Simulation summary

* La$_2$Rh$_2$Ir$_3$B$_4$ in #69: r²SCAN unscreened Drude plasma frequency ħω_p 2.75 eV, minimum unscreened plasma energy over polarizations 1.76 eV, lowest bulk plasmon energy 13.34 eV, absorptance averaged over the solar spectrum in the opaque limit 49 %, visible light transmission (VLT) through a 10 nm film 23 %, width of the hyperbolic frequency range 0.04 eV
* SrRh$_2$GaGe in #129: r²SCAN principal component of the electric field gradient at the strontium site 0.94 ×10²¹ V/m², EFG asymmetry (Sr) 0.00, Sr quadrupolar coupling constant C$_Q$ (absolute value) 6.96 MHz, highest Sr NQR frequency 1.16 MHz, principal component of the electric field gradient at the gallium site -0.98 ×10²¹ V/m², EFG asymmetry (Ga) 0.00
* SnBi in P4/nmm: r2SCAN+rVV10 per-atom electron population of the occupied Bi(6p) states 3.1, occupied Bi 6p band center relative to the Fermi level -2.86 eV
* SrLa$_4$Y$_3$Se$_8$ in #166: r2SCAN+rVV10 principal component of the electric field gradient at the strontium site 0.58 ×10²¹ V/m², EFG asymmetry (Sr) 0.00, Sr quadrupolar coupling constant C$_Q$ (absolute value) 4.25 MHz, highest Sr NQR frequency 0.709 MHz
* PuSn$_3$ in #221: r²SCAN g(E$_F$) 0.93 per eV per atom
* TiNiZn$_3$ in #221: r²SCAN bulk modulus K 135 GPa
* GdScZn$_4$ in #191: r²SCAN per-atom electron population of the occupied Zn(3d) states 9.9, occupied Zn 3d band center relative to the Fermi level -7.23 eV
* CaRhSi2 in Pnma: r²SCAN E$_f$ -0.77 eV per atom
* BaMg$_2$(BO$_3$)$_2$ in #2: r²SCAN Pugh ratio (K/G) 3.07, longitudinal sound velocity 5.50 km/s, sound velocity v$_T$ (shear mode) 2.62 km/s, average speed of sound 2.95 km/s, Debye temperature (Θ$_D$) 367 K, glass limit of κ$_{lat}$ 1.0 W/m-K
* Ca$_3$MnN$_3$ in #176: r²SCAN Mn quadrupolar coupling constant C$_Q$ (absolute value) 16.3 MHz, highest Mn NQR frequency 4.90 MHz, principal component of the electric field gradient at the nitrogen site -1.08 ×10²¹ V/m², EFG asymmetry (N) 0.94, N quadrupolar coupling constant C$_Q$ (absolute value) 0.532 MHz, highest N NQR frequency 0.525 MHz
* Y2HgOsO8 in Cmmm: r²SCAN mean atomic volume 13.9 Å³/atom
* AgPt$_2$F$_{11}$ in #140: r²SCAN (ρλ)_max (worst transport axis) 140 ×10⁻¹⁶ Ω m², spin polarization P of the electric current -100 %